Computed values

crystal; space group; method; result; measured
V₂WPd; No. 65; r2SCAN meta-GGA; atomic volume 14.5 Å3/atom; -
Cu₁₂GaGe₃; No. 123; r2SCAN meta-GGA; "orbital-resolved DOS at E_F for Cu 3d (eV⁻¹ per Cu atom) 0.10; orbital-resolved DOS at E_F for Ga 4s (eV⁻¹ per Ga atom) 0.083; orbital-resolved DOS at E_F for Ga 4p (eV⁻¹ per Ga atom) 0.38; orbital-resolved DOS at E_F for Ge 4s (eV⁻¹ per Ge atom) 0.081; orbital-resolved DOS at E_F for Ge 4p (eV⁻¹ per Ge atom) 0.48"; -
Cd₂Mn₂O₇; No. 2; r2SCAN+SOC; "magneto-crystalline anisotropy energy density K_MCA 0.064 MJ/m³; magnetocrystalline energy 0.027 meV per magnetic atom"; -
Mn₅Co₆Si; No. 71; r2SCAN meta-GGA; bulk modulus B 215 GPa; -
C₁₀H₈Br₂Cl₂CuN₂; No. 14; r2SCAN+rVV10; "energy separation between the spin-up and spin-down valence band maxima 0.71 eV; fully spin-polarised energy range at the bottom of the conduction band 1.38 eV"; -
Ba₂SnSbS₅; No. 36; r2SCAN+rVV10; density of states at the Fermi level 0.20 per eV per atom; -
Mn₂(TeO₃)Br₂; No. 11; r2SCAN+U+rVV10; "hole effective mass along b 1.5 m_e; effective mass of holes at an angle of 10° to [101] 4.9 m_e; effective mass of holes at an angle of 15° to [101̄] 13 m_e"; -
Mn₂CuAu₉; No. 123; r2SCAN meta-GGA; atomic volume 16.8 Å3/atom; -
C₃HI₂NS; No. 14; r2SCAN+rVV10; "effective hole mass along a direction tilted 5° from the normal to the b–c plane 1.7 m_e; hole effective mass along b 2.1 m_e; valence-band hole effective mass at an angle of 5° to c 3.0 m_e"; -
Mg6GaSn; Amm2; r2SCAN meta-GGA; "interband ε_2 at 0.5 eV 120; interband ε_2 at 0.75 eV 104; interband ε_2 at 1 eV 74; interband ε_2 at 1.25 eV 59; interband ε_2 at 1.5 eV 40; interband ε_2 at 2 eV 20"; -
Mg₃Ru₃Ga₂B; No. 189; r2SCAN meta-GGA; "volume-normalized absorption cross section of a small nanosphere in water (400–700 nm) 12 μm²/μm³; volume-normalized absorption cross section of a small nanosphere in water (700–1350 nm) 4.6 μm²/μm³"; -
YScZn₂; No. 123; r2SCAN meta-GGA; "volume-normalized absorption cross section of a small nanosphere in water (400–700 nm) 17 μm²/μm³; volume-normalized absorption cross section of a small nanosphere in water (700–1350 nm) 6.4 μm²/μm³"; -
barium cadmium niobate; No. 164; r2SCAN meta-GGA; "in-plane (ab) electron effective mass 1.2 m_e; c-axis electron effective mass 3.5 m_e"; -
Tl₂ZnSnBr₆; No. 148; r2SCAN+rVV10; "effective hole mass parallel to the ab plane 0.77 m_e; c-axis hole effective mass 0.98 m_e"; -
Sr₃GaN₃; No. 176; r2SCAN meta-GGA; "G 41.2 GPa; tensile modulus 103 GPa; Poisson's ratio 0.25; ρ 4.64 g/cm3; B 67.2 GPa; Ranganathan–Ostoja-Starzewski anisotropy index 0.03"; density = 4.616 g/cm³ (hexagonal, 235 K, calculated from X-ray cell)
Ba₂Rh₂Si; No. 15; r2SCAN meta-GGA; "Drude plasma energy ħΩ_p 2.80 eV; rms electron group velocity at E_F 3.55 ×10⁵ m/s; ρ·λ 24.3 ×10⁻¹⁶ Ω m²; smallest intraband plasma frequency 1.86 eV; ħω_p (max) 3.74 eV; product of resistivity and electron mean free path along the most favourable axis 15.0 ×10⁻¹⁶ Ω m²"; -
BaSnTe₂; No. 14; r2SCAN+rVV10; calculated minimum direct band gap with spin-orbit coupling 1.65 eV; -
HoSb; Fm-3m; r2SCAN+rVV10; "average atomic basin volume of holmium from Bader analysis 17.6 Å3; average atomic basin volume of antimony from Bader analysis 40.0 Å3"; -
CaCeO₂Te; No. 107; r2SCAN meta-GGA; "first-neighbor distance r(Ce–O) 2.22 Å; first-neighbor distance r(Ca–O) 2.32 Å; first-neighbor distance r(Ce–Te) 3.47 Å"; -
Ni5Pt; Amm2; r2SCAN meta-GGA; "electronic density of states N(E_F) with SO coupling 1.32 per eV per atom; cohesion energy calculated with SO coupling 4.64 eV atom⁻¹"; -
CsAcTiS4; P21/m; r2SCAN+rVV10 shifted to the HSE06 gap; "refractive index at 589 nm normal to the ab plane 2.25; index of refraction for b-polarized light (589 nm) 2.30; refractive index n_a at 589 nm 2.38"; -
WPt6Cu; P4/mmm; r2SCAN meta-GGA; "principal EFG component V_zz at the W site -4.04 ×10²¹ V/m²; W-site field-gradient asymmetry parameter 0.00; principal EFG component V_zz at the Cu site 0.35 ×10²¹ V/m²; Cu-site field-gradient asymmetry parameter 0.00; magnitude of the Cu quadrupole coupling constant 1.85 MHz; frequency of the uppermost Cu NQR line 0.926 MHz"; -
C₂H₇IN₆; No. 33; r2SCAN+rVV10; "I 5p PDOS per atom integrated over occupied states 5.7; occupied I 5p band center relative to the valence band maximum -0.45 eV"; -
V₂MoSiO₆; No. 1; r2SCAN+U; atomic volume 10.0 Å3/atom; -
Y₁₂Ni₆P; No. 204; r2SCAN meta-GGA; principal EFG component V_zz at the P site 0.00 ×10²¹ V/m²; -
Cu₂SiO₃; No. 44; r2SCAN+SOC; "valence-band spin splitting 5 meV; valence-band spin-splitting constant 0.06 eV Å; spin-orbit-induced spin splitting in the conduction band 0.00 meV; conduction-band spin-splitting coefficient α 0.06 eV Å"; -
GaAl4P5; Imm2; r2SCAN meta-GGA; effective mass of electrons 0.35 m_e; -
Sc₁₂Ni₅Sn; No. 71; r2SCAN meta-GGA; "principal EFG component V_zz at the Sn site 5.46 ×10²¹ V/m²; Sn-site field-gradient asymmetry parameter 0.13"; -
V3Co4Zn; P4/mmm; r2SCAN meta-GGA; "real part of the dielectric function at 633 nm 9.6; imaginary part of the dielectric function at 633 nm 38"; -
Mg₂Au₆Zn; No. 136; r2SCAN meta-GGA; "average Bader charge of Mg 1.65 e; average Bader charge of Au -0.64 e; average Bader charge of Zn 0.56 e"; -
Nb₆CrGa; No. 200; r2SCAN meta-GGA; "Nb 4d PDOS per atom integrated over occupied states 4.3; niobium 4d band centre (filled states only, Fermi level at zero) -1.90 eV; Cr 3d PDOS per atom integrated over occupied states 4.9; chromium 3d band centre (filled states only, Fermi level at zero) -1.82 eV; Ga 4s PDOS per atom integrated over occupied states 1.0; gallium 4s band centre (filled states only, Fermi level at zero) -7.09 eV"; -
NdMnGeH; No. 129; r2SCAN meta-GGA; "orbital-resolved DOS at E_F for Nd 5d (eV⁻¹ per Nd atom) 0.032; orbital-resolved DOS at E_F for Mn 3d (eV⁻¹ per Mn atom) 0.054; orbital-resolved DOS at E_F for Ge 4s (eV⁻¹ per Ge atom) 0.001; orbital-resolved DOS at E_F for Ge 4p (eV⁻¹ per Ge atom) 0.011; orbital-resolved DOS at E_F for H 1s (eV⁻¹ per H atom) 0.002"; -